First-principles data

## interstitial O solute at the asymmetric θ-CuAl2 grain boundary with boundary planes (-5 -3 4) and (-3 2 1) and misorientation angle 31°, site ranked 12 of 88 from the most stable by a learned potential, 0.91 solute atoms per nm²
r2SCAN meta-GGA results
d_min(O-Al): 1.88 Å
O solute Voronoi volume: 10.5 Å³